Compound & Symmetry & Case & Theory & Remark & Result \\
\hline
amorphous mixed oxide of indium, gallium and zinc in the atomic proportions 2:2:1 & - & In atom (bonded to 6 O at 2.11 to 2.45 Å), defect-free, quenched sample 4 & r²SCAN & such values missed their lab check, which had only other elements; a learned potential made the glass; the sign means little, as η is near 1 & ¹¹⁵In NQCC (C_Q) -149 MHz; electric-field-gradient (EFG) asymmetry η 0.91 \\
orthorhombic Nb1 Os1 Te4 & Pmn2$_{1}$ & r2SCAN structure, axes a < b < c & LAK + Boltzmann transport with a constant mean free path & the same calculation in r2SCAN missed its lab check; without dispersion, so weakly bound layers or chains may lie too far apart; so anisotropic that a polycrystal's value can lie far from the mean & apparent carrier conc. n$_{Hall}$ at 295 K (from magnitude of avg. R$_{H}$) 0.281 ×10²² cm⁻³; ratio of Hall mobility to mean free path (in nm) at 295 K 3.78 cm² V⁻¹ s⁻¹ \\
InAs (F-43m) with Ge replacing 3.7% of the As atoms (6.6×10²⁰ cm⁻³) & - & periodic array of neutral dopants, at the undoped r2SCAN+rVV10 lattice, no spin-orbit coupling & TASK on r2SCAN geometries & the same calculation in HSE06 missed its lab check & calculated doping-induced band gap change between the host-like band edges -0.074 eV \\
amorphous mixed oxide of indium, gallium and zinc in the atomic proportions 1:3:2 & - & Ga atom (neighbours O at 1.80, 1.90 and 1.92 Å; nearest metal In at 3.03 Å; 2.33 Å from the defect) with the most spin in its sphere at an O vacancy holding one H (charge 0; as H on metal; the missing O was bonded to 1 In and 3 Ga; nearest metals Ga at 1.7 Å, In at 2.2 Å, Ga at 2.3 Å, Ga at 2.4 Å and Ga at 3.0 Å) & HSE06 on r2SCAN geometries & a learned potential made the glass; this form is never the stable one in HSE06 & N$_{s}$↑ − N$_{s}$↓ in the atom's PAW sphere 0.083 electrons; p-projected spin density integrated over the atomic PAW sphere 0.099 electrons; net spin of d character in the atom's projector augmented-wave sphere 0.011 electrons \\
the gas-phase ion-pair formation e⁻ + CuCl(OH2) → CuCl⁻ + H2O⁺ + e⁻ & - & - & PBE0-D3(BJ)//ωB97X-D3(BJ) & not checked against measurements & thermochemical threshold E$_{th}$(0 K) 12.17 eV \\
anatase-phase GeO$_{2}$ & - & stress-free, space group I41/amd & r2SCAN+rVV10 & not checked against measurements & shortest lattice parameter 3.705 Å; median of the lattice constants a, b and c 3.705 Å; largest lattice constant 9.021 Å; volume per f.u. 30.96 Å3; maximum deviation of the atoms from their ideal crystallographic positions 0.00 Å \\
Ta2N & P-3m1 & randomly placed Cl atoms on N sites, 6.1 per 100 lattice sites, or 18% of the N sites & r2SCAN on PBEsol geometries & many defects may have changed form on relaxing; not fully relaxed & approximate Ta share of the projected DOS at the Fermi level 95 %; approximate N share of the projected DOS at the Fermi level 4 %; approximate Cl share of the projected DOS at the Fermi level 1 % \\
tetragonal strontium titanate & - & H in an interstitial position adjacent to a Sr vacancy, charge -1, atom: O with 1 H at 0.97 Å, 2 Ti at 2.11 Å and 2 Sr at 2.78 to 2.80 Å, 1.0 Å from the defect & r2SCAN ΔSCF & such values missed their lab check & O 1s BE shift referenced to the same crystallographic site in the pristine host 2.08 eV; ΔE$_{B}$(O 1s) relative to the perfect-crystal O site average 2.07 eV; initial-state term of ΔE$_{B}$(O 1s) (defective minus perfect crystal, same site) 1.02 eV; final-state relaxation contribution to the O 1s BE shift from the perfect-lattice value at the same site 1.06 eV \\
gaseous RuF3 & - & name: ruthenium trifluoride & ωB97M-V//ωB97X-D3(BJ) & - & proportion of Ru 4d character in the extra electron's orbital in the optimised anion structure 79 %; proportion of Ru 5s character in the extra electron's orbital in the optimised anion structure 15 %; proportion of F 2p character in the extra electron's orbital in the optimised anion structure 4 %; r$_{rms}$ of the extra electron's orbital in the relaxed anion 1.2 Å \\
an isolated pair of neutral N and Ca atoms & - & lowest electronic state found, relative to the separate atoms & scalar-relativistic r2SCAN & not checked against measurements & interatomic potential at 0.9 Å 39.01 eV; interatomic potential at 1 Å 22.29 eV; interatomic potential at 1.1 Å 12.80 eV; interatomic potential at 1.2 Å 7.286 eV; interatomic potential at 1.3 Å 3.864 eV; interatomic potential at 1.4 Å 1.577 eV \\
amorphous Al2O3 with 7.2 OH per nm² & - & Mo atom (in C8H25MoN4; bonded to 4 N, and to O of the surface) of reacted Mo(NMe2)4 (turned into C8H25MoN4 (with H from the slab, on O)), coverage 0.90 per nm² & HSE06 ΔSCF on r2SCAN+rVV10 geometries & not checked against measurements; one small patch, and a learned potential made the glass; the surface is metastable, as it has a lower form; other products may be lower; less sure for a transition metal in a compound & core-level Mo 3d5/2 binding-energy shift (relative to Mo bonded to 4 N in gaseous Mo(NMe2)4) 1.14 eV \\
reaction MoHCp2* → MoH(Cp)* + (Cp)* on Mo(321) & - & - & harmonic transition-state theory on RPBE//rev-vdW-DF2 & - & log10 of the forward rate coefficient in s⁻¹ at 200 °C 11.1; log10 of the forward rate coefficient in s⁻¹ at 300 °C 11.4; log10 of the forward rate coefficient in s⁻¹ at 400 °C 11.7; log10 k$_{b}$ (s⁻¹ per site, unit coverages) at 300 °C 4.0 \\